DFT results

compound, space group, case, method, computed energy band gap [eV]
WMn2Si, Fm-3m, -, PBEsol+DMFT, 0.00
PbZn2O4, "Fd-3m, No. 227", with the lattice vectors of Ni2PbO4, LDA, 0.00
BaLaZn2Si2, P-3m1, "+2% biaxial strain in the (0001) plane, other dimensions held", sX-LDA, 0.00
ordered NiSn1.25Ge0.75, "P-43m, No. 215", -, LDA, 0.00
Mn3Pb, P63/mmc, -, HISS, 0.00
VCs2I3F, "Immm, No. 71", -, AM05, 0.00
SrCaSb2O4Cl2, Amm2, -, GW (G₀W₀@r²SCAN), 4.90
ordered In0.375Ga0.625Sb, "P3m1, No. 156", -, OFR2, 0.00